Calculated properties

anatase-type tin dioxide (uniaxially strained by -3% along [110]) was studied in PBEsol, where its energy relative to the unstrained cell equals 4.468 meV/atom and its uniaxial stress, positive in tension equals -3.279 GPa.
rhombohedral TiMg2GeO6 (R3) (-3% biaxial strain parallel to (0001), zero out-of-plane strain) was studied in rigid-ion Morse (force field), where its energy relative to the unstrained cell equals 30.18 meV/atom and its mean in-plane stress, positive in tension equals -16.81 GPa.
cubic cesium lead fluoride (uniaxially strained by +1% along [111]) was studied in MACE-MPA-0 (machine-learned potential), where its energy relative to the unstrained cell equals 0.220 meV/atom and its uniaxial stress, positive in tension equals 0.297 GPa.
trigonal Ga6P5As (P3m1) (+2.25% shear, axes [0001] and [1-100]) was studied in WC, where its energy relative to the unstrained cell equals 1.291 meV/atom and its shear stress equals 0.875 GPa.
tetragonal Pb2ScSbO6 (P4/mmm) ((100)-plane biaxial strain: +3.6%) was studied in MACE-MPA-0 (machine-learned potential), where its energy relative to the unstrained cell equals 27.02 meV/atom and its mean in-plane stress, positive in tension equals 8.200 GPa.
Ti3CoPd2Ge3 (Amm2) (-2% uniaxial strain along [001]) was studied in PET-MAD-S 1.6 (machine-learned potential), where its energy relative to the unstrained cell equals 3.233 meV/atom and its uniaxial stress, positive in tension equals -3.526 GPa.
orthorhombic Al3Ga3P4As2 (Pmm2) (uniaxially strained by -1% along [010]) was studied in GFN1-xTB (tight binding), where its energy relative to the unstrained cell equals 0.691 meV/atom and its uniaxial stress, positive in tension equals -1.007 GPa.
cubic rubidium fluorosilicate (Fm-3m) (uniaxially strained by +0.5% along [001]) was studied in r²SCAN, where its energy relative to the unstrained cell equals 0.035 meV/atom and its uniaxial stress, positive in tension equals 0.117 GPa.
monoclinic GeSn2N4 (P2_1/m) (uniaxially strained by -2% along [001]) was studied in PBEsol, where its energy relative to the unstrained cell equals 2.212 meV/atom and its uniaxial stress, positive in tension equals -2.090 GPa.
Within rigid-ion Morse (force field), ilmenite cobalt(II) titanate (+3% biaxial strain parallel to (10-10), zero out-of-plane strain) is found to have an energy relative to the unstrained cell of 19.09 meV/atom and a mean in-plane stress, positive in tension of 8.823 GPa.
tetragonal Ni2CoFe3 (P4/mmm) (+2% biaxial strain parallel to (001), zero out-of-plane strain) was studied in MEAM (force field), where its energy relative to the unstrained cell equals 11.07 meV/atom and its mean in-plane stress, positive in tension equals 7.343 GPa.
monoclinic Pb3Se2Te (C2/c) ((100)-plane biaxial strain: -1.6%) was studied in PBE, where its energy relative to the unstrained cell equals 3.304 meV/atom and its mean in-plane stress, positive in tension equals -1.042 GPa.
zinc-blende SiGe (-2.25% biaxial strain parallel to (001), zero out-of-plane strain) was studied in r²SCAN, where its energy relative to the unstrained cell equals 14.65 meV/atom and its mean in-plane stress, positive in tension equals -4.986 GPa.
Co2SnSi (Imm2) (-3% biaxial strain in the (100) plane, other dimensions held) was studied in PBE (remark: doubtful), where its energy relative to the unstrained cell equals 33.17 meV/atom.
tetragonal Al2NiCo (P4/mmm) ((001)-plane biaxial strain: +2%) was studied in PET-OMat-S (machine-learned potential), where its energy relative to the unstrained cell equals 2.807 meV/atom and its mean in-plane stress, positive in tension equals 2.144 GPa.
Sc2In3AlN6 (Fmmm) (+2.25% shear strain between [010] and [001]) was studied in PBE, where its energy relative to the unstrained cell equals 2.587 meV/atom and its shear stress equals 3.109 GPa.
trigonal LiAg2Cl2Br (P3m1) ((0001)-plane biaxial strain: +3%) was studied in PBEsol, where its energy relative to the unstrained cell equals 4.051 meV/atom and its mean in-plane stress, positive in tension equals 1.113 GPa.
Within PET-MAD-S 1.6 (machine-learned potential), orthorhombic PdPt3Mo2 (Pmm2) ((001)-plane biaxial strain: +1%) is found to have an energy relative to the unstrained cell of 4.337 meV/atom and a mean in-plane stress, positive in tension of 4.530 GPa.
cubic BaTiO3 (Pm-3m) (-1.5% uniaxial strain along [111]) was studied in r²SCAN, where its energy relative to the unstrained cell equals 3.184 meV/atom and its uniaxial stress, positive in tension equals -4.987 GPa.
Within PBE, AsTe (Fm-3m) (+2.4% uniaxial strain along [111], other dimensions held) is found to have an energy relative to the unstrained cell of 3.107 meV/atom and a uniaxial stress, positive in tension of 1.863 GPa.
Within PET-OMat-S (machine-learned potential), hexagonal Nb2SrBa3O9 (P6_3/mmc) (uniaxially strained by +1.5% along [1-100], zero transverse strain) is found to have an energy relative to the unstrained cell of 1.744 meV/atom and a uniaxial stress, positive in tension of 2.091 GPa.
Within MACE-MPA-0+D3(BJ) (machine-learned potential), Zr3Si3N8 (R3) (+0.5% uniaxial strain along [0001]) is found to have an energy relative to the unstrained cell of 0.211 meV/atom and a uniaxial stress, positive in tension of 1.147 GPa.
Within PBEsol, NiAl7 (C2/m) (-2.25% biaxial strain in the (001) plane) is found to have an energy relative to the unstrained cell of 9.361 meV/atom and a mean in-plane stress, positive in tension of -4.684 GPa.
Within PBE+D3(BJ), trigonal W4Se5Te3 (P3m1) (uniaxially strained by -1.5% along [1-100]) is found to have an energy relative to the unstrained cell of 2.727 meV/atom and a uniaxial stress, positive in tension of -2.700 GPa.
CsCl-type RuSi (Pm-3m) (-2% biaxial strain in the (001) plane) was studied in PBEsol, where its energy relative to the unstrained cell equals 19.49 meV/atom and its mean in-plane stress, positive in tension equals -12.65 GPa.
Within MACE-MPA-0 (machine-learned potential), orthorhombic SnTiPb2O6 (Pmm2) (uniaxially strained by +1% along [100]) is found to have an energy relative to the unstrained cell of 0.625 meV/atom and a uniaxial stress, positive in tension of 1.464 GPa.
In2Al4NP5 (Cm) (+1.5% uniaxial strain along [100]) was studied in PET-OMat-S (machine-learned potential), where its energy relative to the unstrained cell equals 1.593 meV/atom and its uniaxial stress, positive in tension equals 1.685 GPa.
Within rVV10, trigonal GeScSb3S7 (P3m1) (uniaxially strained by -3% along [0001]) is found to have an energy relative to the unstrained cell of 3.301 meV/atom and a uniaxial stress, positive in tension of -1.493 GPa.
Within PET-OMat-S (machine-learned potential), cubic GaIn3P4 (P-43m) ((001)-plane biaxial strain: -2%) is found to have an energy relative to the unstrained cell of 5.804 meV/atom and a mean in-plane stress, positive in tension of -1.930 GPa.
Within PET-MAD-S 1.6 (machine-learned potential), orthorhombic MoGeSi (Cmcm) ((010)-plane biaxial strain: +1%) is found to have an energy relative to the unstrained cell of 3.871 meV/atom and a mean in-plane stress, positive in tension of 4.370 GPa.
orthorhombic NiCoFeMn (Pmm2) (uniaxially strained by +0.8% along [100]) was studied in MEAM (force field), where its energy relative to the unstrained cell equals 0.396 meV/atom and its uniaxial stress, positive in tension equals 1.366 GPa.
monoclinic In7N2P3As2 (Cm) ((010)-plane biaxial strain: -1%) was studied in PBEsol, where its energy relative to the unstrained cell equals 2.059 meV/atom and its mean in-plane stress, positive in tension equals -1.403 GPa.